InP (110) grown on CsS (101); r2SCAN+rVV10 with HSE06 band edges; valence offset (film less substrate) 1.15 eV; conduction offset (film less substrate) -0.170 eV
Pd (111) on HgCdO2 (100); r2SCAN+rVV10 (remark: this method failed a lab check: work of separation); work of separation 1.53 J/m²